{"compound": "CdCl2 (cadmium(II) chloride)", "space_group": "No. 166", "system": "+1.5% biaxial strain in (0001), no Poisson relaxation", "method": "r2SCAN+D3(BJ)", "remark": "without LO-TO splitting", "ω_max(Γ) [1/cm]": 227}
{"compound": "In2PI", "space_group": "R-3m", "system": "at 4.5 GPa", "method": "GGA-PBE", "cell parameter a [Å]": 4.076, "unit-cell parameter c [Å]": 21.64, "ρ [g cm⁻³]": 6.199, "avg. NN distance rNN [Å]": 2.856}
{"compound": "InTe (indium monotelluride)", "space_group": "No. 187", "method": "DFT-LDA", "lowest ω_opt(Γ) (< 0 if imaginary) [1/cm]": 23.12}
{"compound": "LaCoAl2", "space_group": "No. 65", "system": "+3% isotropic strain within the (001) plane", "method": "GGA-PBEsol", "mean atomic volume [A^3/atom]": 20}
{"compound": "Ga3ScO6", "space_group": "No. 146", "method": "r²SCAN", "ΔEf [eV per atom]": -2.5}
{"compound": "Na2La2Si3O10", "space_group": "No. 139", "system": "-2.4% isotropic strain within the (001) plane", "method": "r²SCAN", "hole eff. mass (directional harmonic avg.) [m₀]": 1.163, "strain energy Es [meV per atom]": 15.77, "average in-plane stress (tensile positive) [GPa]": -10.29}
{"compound": "Y2CoZn4Pb4", "space_group": "No. 25", "system": "+2% isotropic strain within the (010) plane", "method": "GGA-PBE", "cell parameter a [Å]": 4.526, "lattice constant b [Å]": 4.469, "unit-cell parameter c [Å]": 12.44, "ρ [g cm⁻³]": 8.755, "avg. NN distance rNN [Å]": 2.913, "d_min(Pb–first shell) [Å]": 2.706}
{"compound": "CaOsO3", "space_group": "No. 140", "system": "+0.75% axial strain in the [110] direction", "method": "PET-MAD-S 1.6 (machine-learned potential)", "mean atomic volume [A^3/atom]": 12}